Simulation summary

[PET-OMAD-S (machine-learned potential)] Ge2 Si2 W1 Zr1 (P4mm): Hill shear modulus = 100.3 GPa, VRH Young's modulus = 246.9 GPa, C11 = 237.9 GPa, C12 = 119.2 GPa, C13 = 91.37 GPa, C33 = 295.1 GPa
[SevenNet-l3i5 (machine-learned potential)] FeB-type TiSi (Pnma), +0.5% biaxial strain in the (001) plane: lowest zone-centre optic mode frequency (negative when imaginary) = 157.3 1/cm
[SCAN0] B7NP6 (R3), on the lattice of B7NAs6: calculated direct gap Eg,dir = 4.349 eV
[WC] C1 N1 Ta2 Zr2 (P3m1): mean atomic volume = 14.8 Å^3/atom
[DFT (PBEsol)] Cs3 Na2 P2 Rb1 (P3m1): electron band mass = 0.16 m_e
[r²SCAN+rVV10] In3 N6 Sc2 Y1 (P3̄m1): mean atomic volume = 12.4 Å^3/atom
[DFT (PBEsol)] N3 Y1 Zr2 (P3̄m1): lowest zone-centre optic mode frequency (negative when imaginary) = 144.0 1/cm, ab-plane electron-phonon resistivity at 300 K = 14.84 μΩ-cm, 300 K lattice-scattering resistivity along c = 16.99 μΩ-cm, total EPC strength λ = 0.549, electron mean free path at 300 K = 7.509 nm
[DFT (r2SCAN)] Ag1 Cu1 N2 (C2/m): electronic density of states near the Fermi level (within about 0.2 eV) = 0.517 states/eV per atom, mean carrier speed at the Fermi energy = 3.532 10⁵ m/s, unscreened plasma energy averaged over polarisation directions = 4.333 eV, orientation-averaged ρλ product = 11.10 10⁻¹⁶ Ω m²
[PET-OMAD-S (machine-learned potential)] Mg2 S4 Se1 Zn3 (R3m): Hill shear modulus = 22.94 GPa, VRH Young's modulus = 61.47 GPa, C11 = 99.82 GPa, C12 = 50.77 GPa, C13 = 39.99 GPa, C33 = 114.6 GPa
[DFT (PBEsol)] Ba1 Mg2 S3 (Immm): electron band mass = 0.43 m_e
[DFT (PBEsol)] Al2 O1 Ti6 (P3̄m1): lowest zone-centre optic mode frequency (negative when imaginary) = 81.36 1/cm
[hybrid DFT (HSE06)] Mo1 Zn3 (Pm3̄m): mean atomic volume = 14.2 Å^3/atom
[r²SCAN+D3(BJ)] Al1 C1 Cl4 Cu1 O1 (P1̄), uniaxially strained by +0.5% along [100]: energy difference ΔE with respect to the unstrained lattice = 0.023 meV atom⁻¹, uniaxial stress (tension positive) = 0.055 GPa
[MACE-MPA-0 (machine-learned potential)] As3 Cl2 I1 Sr6 (C2/m): bulk modulus K = 29 GPa
[MACE-MPA-0 (machine-learned potential)] Ti3RuZnCd (I4/mmm): ΔHf = -0.24 eV/atom
[PET-OMat-S (machine-learned potential)] NbHfCN (R3m): mean atomic volume = 11.7 Å^3/atom